Simulation summary

r2SCAN+rVV10 predicts that tetragonal MoZn4In8Sn3Sb16 (space group #115) has a density of 5.72 g/cm^3, an E_compound − E_competing phases of 75 meV per atom and a cohesive energy of 2.84 eV atom⁻¹.
r2SCAN+U+rVV10 predicts that PbMoSbO4 (space group P42/m) has a maximum on-site magnetic moment of 1.69 Bohr magnetons, a μ_0M_s of 0.00 T and an energy by which FM order is favored over the best competing order of -84 meV per magnetic atom.
r2SCAN predicts that trigonal Sc7Ti3B12N3Cl (space group #156) has a mean atomic volume of 10.3 Å^3/atom.
r2SCAN predicts that trigonal Hf2C (space group #164) has a shear modulus of 65 GPa and a Young's modulus of 171 GPa.
r2SCANh predicts that BiNb3O10 (space group P-1) has an E_form of -2.34 eV atom⁻¹.
r2SCAN gives orthorhombic Sc2TiO5 (space group #63) a mean surface energy of the equilibrium morphology of 0.98 J m-2, a fractional area of the dominant set of symmetry-equivalent faces on the Wulff polyhedron of 46 %, an equilibrium crystal shape (ECS) flatness of 1.19, an elongation of the equilibrium morphology of 1.05, a Wulff shape sphericity Ψ of 0.87 and an energy of formation for a particle 5 nanometres in size of -3.551 eV atom⁻¹.
r2SCAN+rVV10 predicts that Zr3S4 (space group Cmmm) has a mean atomic volume of 19.5 Å^3/atom.
the study of doping limits (r2SCAN, against HSE06's band edges) gives ZnBeSe2 (space group Pm) a depth of the n-type pinning level below the bottom of the conduction band of 0.87 eV.
r2SCAN+rVV10 gives Sr2ZnGe2OSe6 (space group P-421m) an E_form of -1.31 eV atom⁻¹.
r2SCAN predicts that tetragonal Li2O (space group #129) has an E_form of -1.85 eV atom⁻¹. When Li2O (Fm-3m) is measured, the formation enthalpy is -599 kJ/mol (298 K).
r2SCAN predicts that Y12ScMg45 (space group R3m) has a density of 2.54 g/cm^3, an E_compound − E_competing phases of 20 meV per atom, a cohesive energy of 2.32 eV atom⁻¹ and a DOS at the Fermi level of 0.65 per eV per atom.
HSE06 gives orthorhombic SrTa2O4 (space group #59) a calculated lowest direct bandgap of 2.16 eV and a calculated band gap with SOC of 1.78 eV.